Q: What does RPBE give for Pt on a lattice site in hcp Co [P6$_3$/mmc, no. 194] (remark: this method missed its lab check)?
A: The lowest principal value of the elastic dipole (positive if it expands the crystal) is 6.6 eV, the middle principal value of the elastic dipole (positive if it expands the crystal) is 7.7 eV and the highest principal value of the elastic dipole (positive if it expands the crystal) is 7.7 eV.

Q: What does ωB97M-V//ωB97X-D3(BJ) give for the gas-phase dissociation MeOH → CH3 + OH (parent molecule: methanol) (remark: not checked against measurements)?
A: The bond dissociation energy at 0 K is 3.89 eV.

Q: What does HSE06 hybrid DFT give for a N interstitial in ZnGaInO$_4$ [P2/m, no. 10] (Ga and Zn ordered in rows, charge +1, spin 1, about Cs symmetry, nucleus: O with 1 Zn at 2.00 Å and 3 In at 2.14 to 2.17 Å, 2.84 Å from the atom with the most spin, mean of 2 alike) (remark: this charge is never the stable one)?
A: The net p spin on the atom (in its PAW sphere) is 0.022 electrons.

Task: estimate the ωB97M-V//ωB97X-D3(BJ) result for the gas-phase dissociative electron attachment e⁻ + TeH(NMe2) → Te(NMe2)⁻ + H (remark: not checked against measurements).
Answer: thermochemical threshold energy at 0 K 0.90 eV

Task: estimate the PBEsol on rescaled r2SCAN geometries result for the F–vacancy complex in Ta [Im$\bar{3}$m, no. 229] (relative to the vacancy-free host, F adjacent to 5 Ta, HF as F source and H$_2$ as by-product) (remark: not checked against measurements).
Answer: solution energy (without zero-point energy) 2.60 eV and solution energy (with zero-point energy from r2SCAN) 2.53 eV

Q: What does LAK on r2SCAN geometries give for a Ga atom (neighbours O at 1.83, 1.84, 1.85 and 1.87 Å; H at 2.13 Å; nearest metal Ga at 2.78 Å; 2.13 Å from the defect) at interstitial H (charge 0; as H on metal; nearest metals Ga at 2.1 Å, Ga at 2.2 Å, Ga at 2.9 Å, Ga at 2.9 Å and In at 3.1 Å) in amorphous In-Ga oxide (In:Ga = 1:5) (remark: a learned potential made the glass; the structure isn't a minimum in HSE06; the isotropic part lacks core polarization; this form is never the stable one in HSE06)?
A: The isotropic ⁶⁹Ga hyperfine coupling is -112 MHz, the principal ⁶⁹Ga hyperfine value (smallest in size) is -105 MHz, the principal ⁶⁹Ga hyperfine value (middle in size) is -113 MHz and the principal ⁶⁹Ga hyperfine value (largest in size) is -119 MHz.

Task: estimate the r2SCAN meta-GGA result for a Sr-on-Ga substitution in wurtzite GaN (charge state -1).
Answer: distance from Sr to N (the 3 nearest N) 2.32 Å, stretching force constant between Sr and N (the 3 nearest N) 8.3 eV/Å², distance from Sr to N (the 4th nearest N) 2.35 Å and stretching force constant between Sr and N (the 4th nearest N) 7.4 eV/Å²

Q: What does LAK on r2SCAN geometries give for the 18 In atoms in amorphous In-Ga-Zn oxide (In:Ga:Zn = 1:1:2) (defect-free, quenched sample 6) (remark: such values missed their lab check, which had only other elements; a learned potential made the glass)?
A: The mean size of the quadrupole coupling C_Q of ¹¹⁵In (over all) is 198 MHz, the mean size of the quadrupole coupling C_Q of ¹¹⁵In (over the 8 bonded to 5 O) is 219 MHz and the mean size of the quadrupole coupling C_Q of ¹¹⁵In (over the 10 bonded to 6 O) is 181 MHz.

Task: estimate the r2SCAN meta-GGA result for a Zn atom (bonded to 4 O; 3.04 Å from the defect) at an O vacancy holding two H (charge 0; as two H on metals; the missing O was bonded to 4 In; nearest metals In at 2.1 Å, In at 2.2 Å, In at 2.2 Å, In at 2.3 Å and Zn at 3.5 Å) in a-In-Zn-O (cation ratio In:Zn = 1:1) (remark: such values missed their lab check; a learned potential made the glass).
Answer: quadrupole coupling C_Q of ⁶⁷Zn 23.9 MHz and field-gradient asymmetry η 0.41

Task: estimate the HSE06 hybrid DFT result for V_O defect in amorphous In-Ga oxide, In/Ga = 1/2 (180-atom supercell, sample 5) (remark: a learned potential made the glass; not checked against measurements; the RPA puts such levels lower in energy).
Answer: transition level below conduction band (+2/0, between each charge's most stable site) -0.17 eV

Q: What does r2SCAN meta-GGA give for the vacancy-H pair (V$_{Ca}$–H$_{i}$) in CaF$_2$ [Fm$\bar{3}$m, no. 225] (charge state -1) (remark: such values missed their lab check, which had only other elements)?
A: The initial-state F 1s binding-energy shift from the perfect crystal (one atom 1.5 Å from the defect's centre) is 0.88 eV, the initial-state F 1s binding-energy shift from the perfect crystal (one atom 1.6 Å from the defect's centre) is 0.54 eV, the initial-state F 1s binding-energy shift from the perfect crystal (mean over 4 atoms 2.7 Å from the defect's centre) is -1.15 eV, the initial-state Ca 2p binding-energy shift from the perfect crystal (one atom 3.2 Å from the defect's centre) is -0.16 eV, the initial-state F 1s binding-energy shift from the perfect crystal (mean over 2 atoms 3.2 Å from the defect's centre) is -1.29 eV and the initial-state Ca 2p binding-energy shift from the perfect crystal (mean over 2 atoms 3.5 Å from the defect's centre) is -0.39 eV.

Task: estimate the rev-vdW-DF2 result for substitutional Al at a lattice site 4.0 Å below the stepped Mo(321) surface (remark: this method missed its lab check on pure metals).
Answer: substitution energy (Al taken from solid Al, Mo returned to solid Mo) -0.48 eV

Task: estimate the rev-vdW-DF2 result for the Ir(C$_2$H$_4$)F$_5$* fragmentation step giving IrF$_5$* + C$_2$H$_4$* on an Ir(111) slab (remark: this method missed its lab check; only an estimate, as no saddle converged).
Answer: activation barrier from the adsorbed reactant 2.04 eV

Q: What does r2SCAN-D4/SMD//B3LYP-D4 give for aqueous-phase Si–O bond scission in the SiO$_2$ cluster model Si(OH)$_2$F-OSiH$_3$ by HF in the presence of HCl (3 extra explicit H2O, [preassociated etchant] = 1 M, associative mechanism) (remark: this method missed its lab check)?
A: The Gibbs energy barrier at 25 °C (largest rise from the reactants or any minimum reached first) is 42.1 kJ/mol and the log10 of the Eyring rate per bond in s⁻¹ (25 °C, 1 mol/L of preassociated etchant) is 5.4.

Task: estimate the HSE06 hybrid DFT result for the H-H pair (H$_{i}$–H$_{i}$) in monoclinic ZrO$_2$ (charge -1, spin 1/2, about C1 symmetry, nucleus: Zr with 7 O at 2.06 to 2.28 Å, 3.32 Å from the atom with the most spin) (remark: this charge is never the stable one).
Answer: net spin on the atom (in its Voronoi cell) 0.036 electrons, net s spin on the atom (in its PAW sphere) 0.002 electrons and net d spin on the atom (in its PAW sphere) 0.024 electrons

Q: What does RPBE//rev-vdW-DF2 give for the nickel (111) surface with adsorbed NH$_3$ (0.85 nm² surface supercell) (remark: not checked against measurements; at best metastable in rev-vdW-DF2)?
A: The mean adsorption energy per adsorbate (negative if bound) (7.1 per nm²) is 0.11 eV.